Calculated properties

Compound & Space group & System & Method & Remark & Result \\
\hline
orthorhombic CuPS & Pmn2_1 & - & r2SCAN-L & - & density of states within about 0.2 eV of the Fermi energy 0.351 states/eV per atom \\
cubic PbS4Zn3 & P-43m & - & optB88-vdW & - & formation energy per atom -0.77 eV/atom \\
hexagonal MgMoN2 & P6_3/mmc & (0001) biaxial strain, ε∥ = +3%, ε⊥ = 0 & r2SCAN meta-GGA & - & E(ε) − E(0) 37.08 meV/atom; mean in-plane stress (negative in compression) 19.45 GPa \\
rhombohedral Ca2N4SeSr6 & R3m & biaxially strained by -0.8% in the (0001) plane & r2SCAN meta-GGA & - & E(ε) − E(0) 0.850 meV/atom; mean in-plane stress (negative in compression) -0.645 GPa \\
rhombohedral ordered Ga0.25Al0.75P0.5As0.5 & R3m & in the unit cell of GaAl3P2Sb2 & HSE06 hybrid DFT & - & computed band gap 1.60 eV \\
rock-salt ScN & Fm-3m & -1.5% biaxial strain in the (110) plane & r2SCAN meta-GGA & - & E(ε) − E(0) 8.188 meV/atom; mean in-plane stress (negative in compression) -7.866 GPa \\
trigonal S5TeZr3 & P31m & - & DFT-LDA & - & average volume per atom 22.9 Å^3/atom \\
cubic AgAlBr6Rb2 & Fm-3m & - & DFT (PBEsol) & doubtful & mean electronic dielectric constant ε∞ 4.161; directionally averaged long-wavelength refractive index 2.040 \\
TlAgCd2F4Cl2 & I4mm & at 1 GPa & PET-OMat-S (machine-learned potential) & doubtful: it relaxed to a cell whose proportions differ from the given one's by over 8% & lowest optical phonon frequency at Γ (imaginary shown as negative) -45.78 cm⁻¹ \\
tetragonal Al2RhZr & P4/mmm & - & SCAN & - & computed band gap 0.00 eV \\
monoclinic Mg2Te3Zn & Cc & - & HSE06 hybrid DFT & - & average volume per atom 32.1 Å^3/atom \\
cubic ordered Sc0.75Al0.25N & Pm-3m & external pressure of 10 GPa & QSGW & - & computed band gap 1.42 eV \\
tetragonal Al3Au4Zn & P4/mmm & - & HSE06 hybrid DFT & doubtful: it includes the strain energy of another functional's geometry & formation energy per atom -0.27 eV/atom \\
orthorhombic AgBTi & Cmcm & (100) biaxial strain, ε∥ = +2.4%, ε⊥ = 0 & BLYP & - & density of states within about 0.2 eV of the Fermi energy 0.479 states/eV per atom \\
trigonal PtSSe3Zr & P3m1 & - & DFT-LDA & - & average volume per atom 21.2 Å^3/atom \\
In4GaP5 & R3m & - & DFT (PBEsol) & without LO-TO splitting & highest phonon wavenumber at q = 0 (without LO–TO splitting) 357 cm⁻¹ \\